Computed values

When the abstraction reaction Ni(dmap)2(g) + H(g) → Ni(CH<sub>3</sub>N(CH<sub>2</sub>)CH<sub>2</sub>CH(CH<sub>3</sub>)O)(dmap)(g) + H<sub>2</sub>(g) (dmap: 1-dimethylamino-2-propoxide) is calculated with ωB97X-D3(BJ), the distance between the two newly bonded H atoms in the second product is 0.76 angstrom and the Mayer bond order of the new H-H bond in the second product is 1.00. We ran ωB97X-D3(BJ) on the gas-phase reaction CH3CH2SH + SiH(OSiH3)3 → H2 + Si(OSiH3)3(SCH2CH3) (second reactant: a molecular model of a hydride; surface modeled: silica) and found that its H-H distance (new bond in the first product) is 0.76 Å, its H-H Mayer bond order (new bond in the first product) is 1.00, its length of the new silicon–sulfur bond in the second reaction product is 2.11 angstrom, its MBO of the newly formed Si–S bond in product 2 is 1.16 and its Hirshfeld charge of the reaction-site Si atom in the second product is 0.52 e. When the transition state for the gas-phase addition reaction MoOCl<sub>4</sub> + H<sub>2</sub> → MoH(OH)Cl<sub>4</sub> (on the singlet potential energy surface) is calculated with ωB97X-D3(BJ), the interatomic distance of the H–H bond undergoing cleavage is 1.06 angstrom, the Mayer bond index of the cleaving H–H bond is 0.30, the Mo···H separation in the nascent bond is 1.76 angstrom, the MBO(Mo···H) for the bond being formed is 0.62, the H···O separation in the nascent bond is 1.25 angstrom and the MBO(H···O) for the bond being formed is 0.39. We ran ωB97X-D3(BJ) on the transition state of the gas-phase protolysis SiH3N(CH3)2 + HCOOH → SiH2(N(CH3)2)(OCHO) + H2 (on the singlet potential energy surface) and found that its incipient H–H bond length is 0.94 angstrom and its Mayer BO (H-H, forming) is 0.52. We ran r²SCAN on the H-H pair (interstitial H) in Al in Fm-3m (108-site supercell) and found that its H–H separation in the most stable configuration found is 1.99 angstrom. We ran ωB97X-D3(BJ) on the transition state of the gas-phase silylation SiH2Cl2 + SiH4 → SiH3SiHCl2 + H2 (singlet path) and found that its incipient H–H bond length is 1.19 angstrom and its Mayer BO (H-H, forming) is 0.25.